{"formula": "H-covered GaN(0001), with one Si atom in the nearest like top site that isn't bonded to the site", "case": "reaction H* + H* → H2(g) (recombinative desorption) at two neighbouring top atoms (Ga-H and Ga-H), 0.75 ML H coverage, 1.05 nm² surface cell", "xc": "transition-state theory on HSE06-D3(BJ)//r2SCAN+rVV10", "remark": "r2SCAN+rVV10 missed its lab check on barriers; the products lie above the transition state", "log10 of the rate constant of crossing the barrier in s⁻¹ (700 °C)": 2.5, "log10 of the rate constant of crossing the barrier in s⁻¹ (900 °C)": 4.4, "log10 of the rate constant of crossing the barrier in s⁻¹ (1100 °C)": 5.7}
{"formula": "the reaction AlClF* → AlCl* + F* on Al/Co-terminated CoAl(110)", "xc": "RPBE//rev-vdW-DF2", "activation barrier from the adsorbed reactant [eV]": 0.63}
{"formula": "methylated amorphous SiO2 (a model of SiOCH), with 2.8 Si-CH3 and 1.4 OH per nm²", "case": "reaction [C7H5O2]* + Ru(EtCp)2 → EtCp* + [C7H5O2]Ru(EtCp) (Ru(EtCp)2 = bis(ethylcyclopentadienyl)ruthenium) at a full inhibitor layer of benzoic acid (bound by PhCOOH + OH* → C7H5O2* + H2O; 0.7 per nm²), 1.45 nm² cell, gas at 10 Pa", "xc": "transition-state theory on r2SCAN+rVV10", "remark": "not checked against measurements; a higher saddle may lie on the way; from a constrained structure, not a true saddle; one patch of a glass that a learned potential made; the slab may have a lower form; with estimated vibrations", "log10 of the prefactor of the reaction from the adsorbed state in s⁻¹ (250 °C)": 13.2, "log10 of the rate constant of the reaction from the adsorbed state in s⁻¹ (250 °C)": -25.1}
{"formula": "a-InGaZnO₄ (cooling rate 3 K/ps)", "case": "O atom (bonded to 1 In, 1 Ga and 1 Zn; 3.66 Å from the defect) at interstitial H (charge -1; as H on metal; nearest metals In at 1.8 Å, Ga at 2.7 Å, Zn at 2.9 Å, Ga at 2.9 Å and In at 2.9 Å)", "xc": "LAK on r2SCAN geometries", "remark": "such values missed their lab check; a learned potential made the glass; usually not the lowest form at this charge; includes a lasting rearrangement of the glass", "quadrupole coupling C_Q of ¹⁷O [MHz]": 5.47}
{"formula": "silicon-doped tetragonal-phase ZrO₂ (P42/nmc), doping level 6.25% of cation sites", "case": "lattice-matched to the polar phase's (111) plane under +3% biaxial strain, own minimum-energy orientation, cation disorder from a single Zr₃₀Si₂O₆₄ SQS", "xc": "r2SCAN+rVV10", "remark": "the tetragonal cell is distorted, and is tetragonal only on average", "mean Born effective charge of Si [e]": 3.80, "mean Born effective charge of Zr [e]": 5.34, "mean Born effective charge of O [e]": -2.62}
{"formula": "BN", "sg": "F-43m", "case": "vacancy of B, charge -2, spin 1/2, about C3v symmetry, nucleus: B with 4 N at 1.48 to 1.61 Å, 4.02 Å from the atom with the most spin, mean of 3 alike", "xc": "hybrid DFT (HSE06)", "remark": "in a test radical the isotropic part was over 25% off the all-electron value", "isotropic ¹¹B hyperfine coupling a [MHz]": 0.22, "axial ¹¹B hyperfine coupling b (A∥ = a + 2b) [MHz]": 0.71}
{"formula": "germanium", "sg": "Fd3̄m", "case": "decohesion at a (111) layer of interstitial hydrogen atoms, 1 H per primitive in-plane unit cell (planar density 7.16 × 10¹⁴ cm⁻²), electrically neutral cell, fracture plane between layers originally 2.46 Å apart", "xc": "DFT (r2SCAN)", "remark": "the electronic state may change as the cut opens; the guests' form in the crystal is probably only metastable", "rigid separation energy (at a rigid opening of 0.25 Å) [J/m²]": 0.093, "rigid separation energy (at a rigid opening of 0.33 Å) [J/m²]": 0.142, "rigid separation energy (at a rigid opening of 0.45 Å) [J/m²]": 0.218, "rigid separation energy (at a rigid opening of 0.65 Å) [J/m²]": 0.295, "rigid separation energy (at a rigid opening of 0.9 Å) [J/m²]": 0.386, "rigid separation energy (at a rigid opening of 1.4 Å) [J/m²]": 0.481}
{"formula": "solution-phase reaction H₂O₂ + Ge(SiH₃)(OSiH₃)₃ → H₂O + Ge(OSiH₃)₄ (solvent: water)", "case": "in pure water, 1 M undissociated molecules, continuum solvation only", "xc": "LC-ωPBE-D3(BJ)/SMD//B3LYP-D4", "remark": "checked against only a few measurements", "Gibbs energy of reaction at 25 °C [kJ/mol]": -429.0}
{"formula": "AlN (wurtzite), Dy content 8.33% of cation sites", "case": "unstressed, disorder represented by a single Al₄₄Dy₄N₄₈ quasirandom cell", "xc": "DFT (r2SCAN)", "static permittivity perpendicular to c (at fixed strain)": 8.46, "static permittivity along c (at fixed strain)": 10.22}
{"formula": "gas-phase reaction As(OiPr)3 → As(OH)(OiPr)2 + propene", "xc": "transition-state theory on PBE0-D3(BJ)", "remark": "not checked against measurements", "log10 of the high-pressure rate constant in s⁻¹ (200 °C)": -12.5, "log10 of the high-pressure rate constant in s⁻¹ (300 °C)": -7.9, "log10 of the high-pressure rate constant in s⁻¹ (400 °C)": -4.7}
{"formula": "gaseous ZrF4(OMe2)", "case": "name: (dimethyl ether)tetrafluorozirconium", "xc": "B2GP-PLYP-D3(BJ)//ωB97X-D3(BJ)", "remark": "not checked against measurements; the ion is at best metastable; a dipole-bound anion wouldn't show in this basis", "adiabatic electron affinity [eV]": -0.14}
{"formula": "methyl-terminated OSG (SiCOH) with Me/Si = 1.0 (Si₂₂C₂₂O₃₃H₆₆ cell)", "case": "one CH4 molecule, TS at the bottleneck of a single cell, center 1.88 Å from the nearest atom of the guest-free glass, closest contact d(H···H) = 2.06 Å", "xc": "r2SCAN+rVV10", "remark": "the glass is a bond-switching model; what the saddle joins is unconfirmed; the top is approximate, as no saddle converged", "Bader charge of the molecule [e]": 0.00, "longest bond length in the molecule [Å]": 1.091, "largest displacement of an atom of the glass [Å]": 1.66, "strain energy of the glass [eV]": 0.41}
{"formula": "Si(OH)₂F-F + H₃O⁺(aq) (acid hydrolysis, Si–F cleavage)", "case": "3 additional explicit water molecules, 1 M etchant, associative mechanism", "xc": "ωB97M-V/C-PCM//B3LYP-D4", "remark": "this method missed its lab check; probably too high, as the hydronium must stay beside the bond", "Gibbs energy barrier at 25 °C (largest rise from the reactants or any minimum reached first) [kJ/mol]": 115.5, "log10 of the Eyring rate per bond in s⁻¹ (25 °C, 1 mol/L of etchant)": -7.4}
{"formula": "gas-phase fragmentation of the SnF₃I⁻ anion to I⁻ and neutral SnF₃", "xc": "ωB97M-V//ωB97X-D3(BJ)", "remark": "not checked against measurements", "dissociation energy at 0 K [eV]": 2.13}
{"formula": "B19′ CuZr martensite", "case": "structure optimized with r2SCAN, axes chosen so that c > b > a", "xc": "r2SCAN+SOC", "remark": "the lattice has imaginary phonons at 295 K in one or more functionals", "mean Fermi velocity [×10⁵ m/s]": 2.84}
{"formula": "cubic indium phosphide", "sg": "F4̄3m", "case": "Pᵢ, charge 0, spin 1/2, about Cs symmetry, nucleus: In with 4 P at 2.52 to 2.57 Å, 4.12 Å from the atom with the most spin", "xc": "r2SCAN on HSE06 geometries", "net spin on the atom (in its Voronoi cell) [electrons]": 0.005}
{"formula": "rock-salt titanium nitride", "case": "Au_Ti", "xc": "DFT (PBEsol)", "remark": "not checked against measurements", "relaxation volume [Å³]": 7.6, "slope of the formation energy with tensile biaxial strain in the (001) plane (minimum over orientations) [meV/%]": -232, "slope of the formation energy with tensile biaxial strain in the (001) plane (maximum over orientations) [meV/%]": -219, "slope of the formation energy with tensile strain under uniaxial stress along [100] (minimum over orientations) [meV/%]": -102, "slope of the formation energy with tensile strain under uniaxial stress along [100] (maximum over orientations) [meV/%]": -91}
{"formula": "non-crystalline In–Ga–Zn oxide with [In]:[Ga]:[Zn] = 2:2:1", "case": "O atom (bonded to 1 In and 2 Ga; 3.89 Å from the defect) at interstitial H (charge +1; as a hydroxyl; nearest metals Ga at 2.4 Å, In at 2.5 Å, Ga at 2.7 Å, Ga at 2.8 Å and In at 3.2 Å)", "xc": "DFT (r2SCAN)", "remark": "not checked against measurements; a learned potential made the glass; without the cell's charged background, about 0.2 eV higher per unit of positive charge; with the core hole its sign may differ", "initial-state O 1s binding-energy shift (relative to its element's mean in the defect-free film) [eV]": 0.08, "initial-state O 1s binding-energy shift (relative to the same atom without the defect) [eV]": -0.08}
{"formula": "gas-phase dissociation LaCl2(OiPr)⁻ → LaCl2⁻ + OiPr", "xc": "ωB97M-V//ωB97X-D3(BJ)", "remark": "not checked against measurements", "dissociation energy at 0 K [eV]": 4.75}
{"formula": "the gas-phase reaction Si(OiPr)4 → Si(OH)(OiPr)3 + propene", "xc": "PBE0-D3(BJ)", "remark": "not checked against measurements", "activation enthalpy at 298 K (one step) [kJ/mol]": 244.3, "activation entropy at 298 K and 1 bar (one step) [J/(mol K)]": 21}
{"formula": "monoclinic HfO2", "sg": "P21/c", "case": "interstitial C, charge +4, C1 symmetry, local vibrational mode: the 3rd highest of 4", "xc": "DFT (r2SCAN)", "remark": "its lab check passed, but had no case like this; the structure may be metastable in r2SCAN", "isotope shift of the harmonic wavenumber (¹³C in place of ¹²C at the defect's C) [cm-1]": -27.9}
{"formula": "tin monophosphide", "sg": "I4mm", "case": "monocrystalline with (111) top facet, current flow along [11̄0], zero surface specularity", "xc": "r2SCAN + a Boltzmann size-effect model", "remark": "not checked against measurements; its bulk resistivity comes from a calculation that missed its lab check", "thin-film resistivity at 295 K (5 nm thick) [μΩ cm]": 10.6, "thin-film resistivity at 295 K (10 nm thick) [μΩ cm]": 8.43, "thin-film resistivity at 295 K (20 nm thick) [μΩ cm]": 7.22}
{"formula": "dissociative electron attachment to gas-phase PCl₂(NCO) yielding PCl(NCO)⁻ + Cl", "xc": "r2SCAN-D4//ωB97X-D3(BJ)", "remark": "not checked against measurements", "thermochemical threshold energy at 0 K [eV]": 1.73}
{"formula": "the gas-phase reaction ScEt3 + H2O → ScEt2(OH) + C2H6", "xc": "ωB97M(2)//PBE0-D3(BJ)", "remark": "not checked against measurements", "reaction enthalpy at 298 K [kJ/mol]": -201.4}
{"formula": "the reaction RuCp2(g) + 25/2 O2(g) → Ru(s) + 10 CO2(g) + 5 H2O(g)", "xc": "CCSD(T) with measured sublimation enthalpies", "reaction enthalpy at 298 K [eV]": -56.00}
{"formula": "the gas-phase dissociative electron attachment e⁻ + C2H3Cl → CH2CCl⁻ + H", "case": "parent molecule: chloroethylene", "xc": "B2GP-PLYP-D3(BJ)//ωB97X-D3(BJ)", "remark": "not checked against measurements", "thermochemical threshold energy at 0 K [eV]": 2.91}
{"formula": "the gas-phase ligand exchange SiH3N(CH3)2 + Al(C2H5)3 → SiH2(CH2CH3)(N(CH3)2) + AlH(C2H5)2", "xc": "PW6B95-D3(BJ)//ωB97X-D3(BJ)", "remark": "not checked against measurements", "reaction enthalpy at 298 K [kJ/mol]": -10.4}
{"formula": "amorphous In-Ga-Zn oxide (In:Ga:Zn = 1:4:1)", "case": "Ga atom (bonded to 4 O; to 5 O without the defect; 3.40 Å from the defect) at an O vacancy (charge 0; the missing O was bonded to 1 In and 2 Ga; nearest metals Ga at 1.3 Å, Ga at 1.6 Å, In at 2.2 Å, In at 3.4 Å and Ga at 3.4 Å)", "xc": "DFT (r2SCAN)", "remark": "such values missed their lab check; a learned potential made the glass", "quadrupole coupling C_Q of ⁷¹Ga [MHz]": 13.9, "field-gradient asymmetry η": 0.41}
{"formula": "α-alumina", "case": "Cuᵢ, charge +3, spin 1, about S6 symmetry, nucleus: Cu with 6 O at 1.92 Å, part of the defect and with the most spin", "xc": "DD-PBE0 on HSE06 geometries", "remark": "transition-metal guests' couplings missed their lab check; much of the isotropic part may be the PAW potential's error; the orbital term is left out, and may be large", "isotropic ⁶³Cu hyperfine coupling a [MHz]": -322}
{"formula": "reaction [Al(N(CH3)2)3]2(g) + Cu(P(CH3)3)Cp(g) → CuAl(s) + AlCp(g) + P(CH3)3(g) + 6 CH3NCH2(g) + 3 H2(g)", "xc": "ωB97M-V with measured sublimation enthalpies and rev-vdW-DF2's formation energy of the solid", "remark": "this method missed its lab check", "reaction enthalpy at 298 K [eV]": 10.51}
{"formula": "reaction Hacac* → acac* + H* on Al-terminated θ-CuAl2(001)", "case": "Hacac: acetylacetone (enol), acac: acetylacetonate", "xc": "harmonic transition-state theory on rev-vdW-DF2", "remark": "this method missed its lab check on barriers", "log10 of the forward rate constant in s⁻¹ (200 °C)": 11.9, "log10 of the forward rate constant in s⁻¹ (300 °C)": 12.1, "log10 of the forward rate constant in s⁻¹ (400 °C)": 12.3, "log10 of the reaction probability per collision from the gas (300 °C)": 0.0}
{"formula": "the reaction SiHCl* → SiH* + Cl* on Co/Si-terminated CoSi(100)", "xc": "harmonic transition-state theory on optB88-vdW//rev-vdW-DF2", "remark": "the same calculation in rev-vdW-DF2 missed its lab check on barriers", "log10 of the forward rate constant in s⁻¹ (200 °C)": 10.9, "log10 of the forward rate constant in s⁻¹ (300 °C)": 11.2, "log10 of the forward rate constant in s⁻¹ (400 °C)": 11.4, "log10 of the backward rate constant in s⁻¹ (300 °C, per site at unit coverages)": 11.8}